Calculated properties

a 5-layer stack of BN in Ab Bc Cb Ac Cb stacking (stacking written from the bottom layer up, anion sites capitalized) was studied in DFT (LDA) (remark: not checked against measurements), where its lattice constant (fixed at the lone layer's) equals 2.489 Å, its electrostatic potential step (vacuum above minus below) equals 151.5 mV and its out-of-plane 2D polarization (positive upward) equals 1.341 pC/m.